{"formula": "Q³ α-cristobalite SiO2(101) surface (4.9 SiOH nm⁻²)", "case": "band of the antisymmetric C-H stretch of CH3 bonded to Si (6 modes per cell) at the reacting site before the step O-SiMe3* + Sn(NMe2)4 → O-Sn(NMe2)3* + SiMe3(NMe2) (earlier: SiMe3(NMe2) binds at O-H and loses NMe2 as HNMe2), 1.6 nm² surface cell", "xc": "r2SCAN+rVV10", "remark": "such values missed their lab check in r2SCAN+rVV10", "intensity-weighted harmonic frequency ΣI_iω_i/ΣI_i [cm⁻¹]": 3094, "anharmonic wavenumber estimated from a Morse potential [cm⁻¹]": 2968, "harmonic vibrational frequency upon H-to-D isotopic substitution [cm⁻¹]": 2288}